{"compound": "amorphous InGaZnO4 with a low mass density of 4.75 g cm⁻³", "system": "Zn atom (bonded to 4 O; 2.97 Å from the defect) at an O vacancy (charge 0; the missing O was bonded to 2 In and 1 Ga; nearest metals In at 1.5 Å, Ga at 1.9 Å, Zn at 3.0 Å, In at 3.1 Å and Ga at 3.4 Å)", "method": "HSE06 on r2SCAN geometries", "remark": "such values missed their lab check; a learned potential made the glass; includes a lasting rearrangement of the glass", "⁶⁷Zn quadrupolar coupling constant C_Q [MHz]": 21.7}